First-principles data

According to MACE-MPA-0+D3(BJ) (machine-learned potential), MgCd2SnO4 (Amm2) (+2% uniaxial strain along [010]) (remark: doubtful: it relaxed to a cell whose proportions differ from the given one's by over 8%) has a strain energy per atom of 0.922 meV/atom and a uniaxial stress (+ tensile, − compressive) of 0.998 GPa.
At the PBEsol level, tetragonal OsAl₂ (I4/mmm) (under biaxial strain of +0.8% in the (001) plane) (remark: without LO-TO splitting) shows a top zone-centre optical mode of 464 cm-1.
At the LDA level, an ultrathin sheet of Bi₃SbS₆ shows a calculated minimum direct band gap of 1.136 eV.
At the r2SCAN level, triclinic RbS₂VO₇ (P1) shows a maximum site-projected spin moment of 1.860 μB.